DFT results

When the (11-20) facet of trigonal ordered In0.5Ga0.5Sb0.5As0.5 (P3m1) (4.4-Å-thick slab) is calculated with HSE, the ionization energy is 5.62 eV. We ran PW91 on the (11-20) surface of MgZnO2 (P3m1) (9.9 Å film) and found that its ionization energy is 5.75 eV. When the (010) facet of monoclinic In3PAsSb (Cm) (8.7-Å-thick slab) is calculated with r²SCAN, the ionization energy is 5.11 eV. When the (001) surface of rock-salt ScN (Fm-3m) (6.8 Å film) is calculated with GGA-PBEsol, the ionization energy is 3.58 eV. When the (100) facet of monoclinic Nb2CO2Se (P2_1) (16.3-Å-thick slab) is calculated with HSE06@PBE, the ionization energy is 6.71 eV. We ran PBEsol+D3(BJ) on the (110) surface of BeZnSe2 (I-42d) (7.8 Å film) and found that its ionization energy is 5.94 eV. We ran LDA on the (11-20) facet of rhombohedral Al2CTe (R3m) (9.0-Å-thick slab) and found that its ionization energy is 4.45 eV. We ran GGA-PBEsol on the (0001) facet of quartz-type GeO2 (5.7-Å-thick slab) and found that its ionization energy is 8.15 eV. When the (001) facet of tetragonal Cs2CdF4 (I4/mmm) (14.9-Å-thick slab) is calculated with HSE, the ionization energy is 6.93 eV. We ran HSE06@PBE on a two-dimensional crystal of W2MoS4Se2 and found that its ionization energy is 5.70 eV. When the (110) facet of cristobalite-like GeSe2 (I-42d) (10.2-Å-thick slab) is calculated with GGA-PBE, the ionization energy is 5.68 eV. When the (11-20) surface of CdSnTe3 (R3m) (6.5 Å film) is calculated with LDA, the ionization energy is 5.24 eV. We ran r²SCAN on the (100) facet of orthorhombic Ge5Si (Imm2) (8.1 Å slab, dangling bonds saturated with H) and found that its ionization energy is 4.69 eV. When a two-dimensional crystal of 6R-PbI2 (R-3m) (number of layers: 4) is calculated with HSE, the ionization energy is 6.66 eV. We ran HSE on the (110) facet of metacinnabar (HgS) (16.6-Å-thick slab) and found that its ionization energy is 6.06 eV. In experiments on HgS (phase not stated), the ionisation energy is 5.9 eV (photoelectric threshold). We ran GGA-PBEsol on the (0001) facet of rhombohedral Sc2O3 (R-3c) (7.1-Å-thick slab) and found that its ionization energy is 8.38 eV. When the (11-20) facet of wurtzite InN (P6_3mc) (5.4-Å-thick slab) is calculated with HSEsol, the ionization energy is 5.93 eV. We ran revPBE+D3(BJ) on the (0001) facet of hexagonal K3P (P6_3/mmc) (10.1-Å-thick slab) and found that its ionization energy is 1.94 eV. When the (100) facet of orthorhombic KLaC2O6 (Pmn2_1) (10.2-Å-thick slab) is calculated with PBE+D3(BJ), the ionization energy is 5.76 eV. We ran GGA-PBEsol on V_Te (q = 0) (next to 1 Bi and 2 Sb) in a sheet of BiSbSeTe2 (20-atom supercell) (remark: doubtful) and found that its ionization energy is 4.71 eV. We ran HSE06@PBE on a two-dimensional crystal of monoclinic ordered BiSbSe1.5Te1.5 (Cm) (number of layers: 2) (remark: doubtful) and found that its ionization energy is 5.49 eV. When a two-dimensional crystal of monoclinic ZrPt2Se3Te3 (Cm) (number of layers: 2) is calculated with rev-vdW-DF2 (remark: doubtful), the ionization energy is 4.66 eV. When the (11-20) facet of hexagonal ordered Si0.5Sn0.5 (P6_3mc) (6.3 Å slab, dangling bonds saturated with H) is calculated with HSE06@PBE, the ionization energy is 5.39 eV. We ran r²SCAN+rVV10 on a two-dimensional crystal of monoclinic CaCdI4 (P2/m) (number of layers: 2) and found that its ionization energy is 6.83 eV.